{"compound": "Zn5Se2Te3", "space_group": "I-4m2", "method": "MS2", "E_f [eV atom⁻¹]": -0.5}
{"compound": "CoIrNi4Cu2", "space_group": "I4/mmm", "method": "PBEsol", "E_f [eV atom⁻¹]": 0.0}
{"compound": "Sr3CaMg2Se6", "space_group": "C2", "method": "AM05", "E_f [eV atom⁻¹]": -1.7}
{"compound": "Zn4Hg2Se4TeS", "space_group": "Cm", "method": "HSE06", "E_f [eV atom⁻¹]": -0.6}
{"compound": "Nb2AuC", "space_group": "R-3m", "method": "SOGGA", "E_f [eV atom⁻¹]": -0.5}
{"compound": "SrCd2Ge2", "space_group": "I4/mmm", "method": "LDA", "E_f [eV atom⁻¹]": -0.4}
{"compound": "SrFe2O6", "space_group": "P-31m", "method": "OFR2", "remark": "not the ground state", "E_f [eV atom⁻¹]": -1.7}
{"compound": "MgHfCuZn", "space_group": "F-43m", "method": "HSE06", "remark": "doubtful: it includes the strain energy of another functional's geometry", "E_f [eV atom⁻¹]": -0.1}